FeGa2S4 in P-3m1 by Boltzmann equation in r2SCAN+rVV10 (remark: without scattering by spins) → κ_L,max/κ_L,min (r2SCAN+vdW, 300 K) 5.83, minimum over directions of the lattice thermal conductivity κ_l at 300 K from r2SCAN Boltzmann transport 1.93 W/(m K), average lattice thermal conductivity at 300 K from the Boltzmann transport equation with r2SCAN 8.13 W/(m K)
Mg2CdTe3 in Cc by Boltzmann equation in r2SCAN+rVV10 → κ_L,max/κ_L,min (r2SCAN+vdW, 300 K) 1.21, lowest directional κ_L at 300 K (r2SCAN+vdW) 4.12 W/(m K), r2SCAN+vdW average phonon linewidth-to-frequency ratio at 300 K 1.2 %, average lattice thermal conductivity at 300 K from the Boltzmann transport equation with r2SCAN 4.47 W/(m K)